Calculated properties

| crystal | space group | case | method | remark | result |
|---|---|---|---|---|---|
| Bi<sub>2</sub>SnTe | I-42d | - | r²SCAN | - | density 6.378 g/cm³; mean distance to the nearest neighbour 3.068 Å; lattice constant c 16.10 Å; mean distance from the Bi site to its 4 nearest neighbours 3.069 Å |
| AuZn<sub>5</sub> | P-62m | -0.5% biaxial strain parallel to (0001) | HSE06 | without LO-TO splitting | top optical phonon 199 cm⁻¹ |
| Rh4Co | I4/m | - | r²SCAN | - | density 11.72 g/cm³; mean distance to the nearest neighbour 2.631 Å; lattice constant a 5.934 Å; lattice constant c 3.787 Å; mean distance from the Co site to its 12 nearest neighbours 2.655 Å |
| Zn3SeC3 | P-6m2 | - | HSE06 | - | volume 13.2 Å³ per atom |
| Ca2CdI2Br4 | C2/m | - | SevenNet-l3i5+D3(BJ) (machine-learned potential) | - | bulk modulus 15 GPa |
| Sn2PbSiO8 | C2/m | - | PET-MAD-S 1.6 (machine-learned potential) | - | bulk modulus 196 GPa |
| MgHg<sub>2</sub>Zn<sub>3</sub>S<sub>6</sub> | Cm | - | PBEsol | - | elastic Debye temperature 254.6 K |
| Ti<sub>2</sub>Al | P6<sub>3</sub>/mmc | - | PBEsol+SOC | - | calculated band gap 0.00 eV |
| Cs2PbSb2 | Ibam | - | PBEsol | doubtful: the gap is so narrow that the bands may be inverted | mean electron mass 1.10 electron masses |
| KRhSe<sub>2</sub> | R-3m | - | r2SCAN-L | - | mean electron mass 0.36 electron masses |
| CaAl<sub>2</sub>Te<sub>4</sub> | P4/nbm | +0.5% biaxial strain parallel to (001) | r²SCAN | - | static permittivity 13.3 |
| LaPt<sub>2</sub>Al<sub>2</sub> | P4/mmm | - | vdW-DF3-opt2 | without LO-TO splitting | top optical phonon 352 cm⁻¹ |